First-principles data

RPBE//r2SCAN+rVV10 gives the etch step (*Si)(*SiH)SiCl2 + Cl2(g) → (*SiH)SiCl3 + *SiCl (Cl2 breaking the Si-Si back bond; once the site has reacted with 1 HCl) on Si(110) surface with each topmost Si atom bonded to one H atom (computational cell spanning 1.25 nm² in the surface plane) (remark: not checked against measurements) an energy change on adsorption of the intact reactant (negative if bound) of 0.14 eV and a reaction energy from separated reactants to product of -3.74 eV. RPBE//r2SCAN+rVV10 gives the etch step (*O)SiF3 + HCl(g) → *OH + SiClF3(g) (HCl breaking the last Si-O back bond) on α-cristobalite SiO2(101) with 4.9 single silanols per nm² (1.63 nm² cell) (remark: not checked against measurements) an energy change on adsorption of the intact reactant (negative if bound) of -0.05 eV, a reaction energy from separated reactants to separated products of 0.22 eV, a reaction energy from separated reactants to adsorbed products of 0.35 eV and a desorption energy E_des of the volatile product of -0.13 eV. rev-vdW-DF2//r2SCAN+rVV10 predicts that the reaction SiH4(g) → SiH3* + H* (dissociative adsorption) at two neighbouring rebonded atoms at a step's foot (bare Ge and bare Ge) on otherwise H-covered Si(001)-(2×1) with SB steps (rebonded) (cell cross-section 4.73 nm² parallel to the surface) (remark: not checked against measurements) has an energy of adsorption before reaction, with negative values for bound states of -0.45 eV and a reaction energy relative to the separated reactants of -1.83 eV.